Simulation summary

## amorphous Al2O3 with 7.2 OH per nm², reaction O-H* + MoOF4 → O-MoOF3* + HF at a full inhibitor layer of acetylacetone (enol) (bound by Hacac + OH* → C5H7O2* + H2O; 3.6 per nm²), 1.11 nm² cell
r2SCAN+rVV10 results
remark: one patch of a glass that a learned potential made; the slab has a lower form
atoms-in-molecules (AIM) charge of the reacting F atom at the transition state: -0.75 e

## clean W(100), one impact of a neutral 8 eV He atom, incident along the normal, on a line that passes 1.41 Å from W at the top and 1.74 Å from W at the top, slab at 0 K, at the moment of the greatest force on the projectile
r2SCAN+rVV10 on r2SCAN geometries results
remark: not checked against measurements; one trajectory, not a mean
potential energy V (zero for the slab at rest with the projectile far away): 6.76 eV

## a-In-Ga-Zn-O (In:Ga:Zn = 10:1:1) containing an O_i defect, where the defect of charge 0 is a peroxide species, first O coordinated to Zn at 2.00 Å and In at 2.14 Å, second to In at 2.17 and 2.41 Å, E_F at the bottom of the conduction band, with respect to 1/2 O2
HSE06 (relaxed in HSE06) results
remark: a learned potential made the glass; not checked against measurements, and a related check on crystals missed; one site in one model
defect formation energy E^f[X^q] for q = 0: 0.73 eV
defect formation energy E^f[X^q] for q = -2: -0.53 eV

## GaN, defect pair of a phosphorus-on-nitrogen substitution and the nitrogen vacancy (PN–VN), ground-state configuration in each charge state
r²SCAN results
remark: not checked against measurements
relaxation volume in charge state 0: 11.8 Å^3
biaxial strain coefficient of the formation energy, (001) plane, tensile strain positive, charge state q = 0: -192 meV/%
strain derivative of the defect formation energy for uniaxial stress along [100] (tensile strain positive), charge state 0, minimum over defect orientations: -90 meV/%
strain derivative of the defect formation energy for uniaxial stress along [100] (tensile strain positive), charge state 0, maximum over defect orientations: -14 meV/%

## hexagonal RbAu5 (space group P6/mmm), r2SCAN-relaxed structure
HSE06 + Boltzmann transport with a constant relaxation time results
remark: the same calculation in r2SCAN missed its lab check on Hall coefficients for a constant mean free path; a component's sign depends on the scattering that is assumed
ordinary low-field Hall coefficient R_H for B ∥ a at 295 K (negative for electrons): 0.506 ×10⁻¹⁰ m³/C
initial slope dρ_H/dB of the ordinary Hall resistivity at 295 K for B ∥ c (negative if electron-like): -2.61 ×10⁻¹⁰ m³/C
directional mean of the ordinary Hall coefficient for ω_cτ ≪ 1 at 295 K (R_H < 0 for electrons): -0.532 ×10⁻¹⁰ m³/C

## initially bare MgO(100) after substitution of 2.8 O per nm², each by 2 F, reaction O(surface) + F2(g) → 2 F(surface) + 1/2 O2(g), surface unit cell of 1.41 nm²
rev-vdW-DF2//r2SCAN+rVV10 results
remark: not checked against measurements; a rebuilt layer, which a real surface needn't reach
mean ΔE_rxn from zero up to this coverage: -4.99 eV

## p(2×1)-O/Mo(110) (0.5 ML, threefold hollow), C atom (bonded to H, O and C, and to Mo of the surface) of intact adsorbed benzaldehyde, θ = 0.89 nm⁻²
RPBE ΔSCF on r2SCAN+rVV10 geometries results
remark: not checked against measurements
core-level C 1s binding-energy shift (relative to C bonded to H, O and C in gaseous benzaldehyde, after adding the adsorbate-free surface's work function): -3.64 eV

## clean TiN(100), full inhibitor layer of butanal (bound by butanal → C4H7O* + ½ H2), inhibitor coverage 5.6 nm⁻² (molecules), 1.78 nm² cell
r2SCAN+rVV10 results
surface work function: 3.60 eV

## InGaZnO4 in the amorphous phase, O atom (bonded to 1 Ga and 2 Zn; 2.84 Å from the defect) at an O vacancy (charge 0; the missing O was bonded to 2 In, 1 Ga and 1 Zn; nearest metals In at 1.8 Å, Zn at 1.9 Å, Ga at 2.2 Å, In at 2.7 Å and Zn at 3.2 Å)
r²SCAN results
remark: such values missed their lab check; a learned potential made the glass
¹⁷O C_Q: 5.62 MHz
EFG asymmetry parameter η: 0.23

## amorphous Si3N4, surface groups: 4.3 NH2/nm² + 4.3 NH/nm², bis(cyclopentadienyl)dimethylhafnium adsorbed on a full inhibitor layer of acetic acid (bound by AcOH + NH2* → C2H3O2* + NH3; 4.3 per nm²), less one molecule per cell,, at a gas pressure of 10 Pa, in a 1.16 nm² simulation cell
transition-state theory on HSE06-D3(BJ)//r2SCAN+rVV10 results
remark: not checked against measurements; one patch of a glass that a learned potential made; the slab has a lower form; with estimated vibrations
log10 θ_eq of the intact molecule at 250 °C, neglecting reactions: -5.7

## interstitial C near the interface of SiO2 on 4H-SiC(11-20), 0.9 Å into the amorphous SiO2 from interface 1, bonded to 1 C + 2 Si at charge +2, bonded to 1 C + 2 Si at charge -2, Fermi level at the VBM of 4H-SiC, against graphite
HISS results
remark: one site in one model; includes a wider rearrangement of the stack; the defect moves or rebonds away from this site; not converged with the cell's size; not checked against measurements
E^f (q = -2): 10.54 eV

## I atom transfer from adsorbed AlClI to the Al-terminated Al3Ta(110) surface, leaving AlCl*
r2SCAN+rVV10//rev-vdW-DF2 results
remark: this method puts whole depositions too far uphill
ΔE_rxn (species adsorbed separately): 0.51 eV

## amorphous InGaO_x (In/Ga = 3/1), O atom (bonded to 1 In and 2 Ga; 2.84 Å from the defect) at an O vacancy holding one H (charge -1; as H on metal; the missing O was bonded to 3 In and 1 Ga; nearest metals Ga at 1.3 Å, In at 1.7 Å, In at 2.6 Å, In at 2.6 Å and In at 3.7 Å)
r²SCAN results
remark: not checked against measurements; a learned potential made the glass; metals trap two of the electrons, and in HSE06 such forms are almost never as stable as charge +1; without the cell's charged background, about 0.2 eV higher per unit of positive charge; with the core hole its sign may differ
initial-state O 1s core-level binding energy shift relative to the O average in the defect-free film: 0.28 eV
initial-state chemical shift of the O 1s XPS binding energy from the same atom's defect-free value: -0.06 eV

## gaseous Ir(EtCp)(C2H4), name: (ethylcyclopentadienyl)(ethylene)iridium
r2SCAN-D4//ωB97X-D3(BJ) results
remark: not checked against measurements
VIE: 6.86 eV
ionization energy (adiabatic): 6.58 eV
vertical electron affinity: 0.58 eV
adiabatic electron affinity EA_ad: 0.86 eV
anion vertical detachment energy: 1.14 eV

## polar orthorhombic (Pca21) HfO2 with Y on 12.5% of the cation sites and compensating vacancies on 3.12% of the O sites, with the dopants filling adjacent cation planes in turn, normal to the polar phase's a axis, stress-free, Hf28Y4O62 cell, uniform polarization reversal with the polar and spacer layers swapping roles
r2SCAN+rVV10 results
average anion displacement relative to the cations: 0.495 Å
Z* of an anion averaged over its travel: -1.96 e

## orthorhombic CaSi (space group Cmcm), ideal stoichiometry
RPBE + transition-state theory with r2SCAN vibrations results
remark: the same calculation in r2SCAN missed its lab check on diffusion in compounds; a lower path may exist
diffusion activation energy Q of Ca in the c direction at 300 °C (net atomic transport, not tracer): 2.37 eV
lg D of Ca parallel to c at 100 °C, mass-transport diffusivity rather than tracer diffusivity, D in cm² s⁻¹: -32.8
lg D of Ca parallel to c at 300 °C, mass-transport diffusivity rather than tracer diffusivity, D in cm² s⁻¹: -21.7
lg D of Ca parallel to c at 400 °C, mass-transport diffusivity rather than tracer diffusivity, D in cm² s⁻¹: -18.6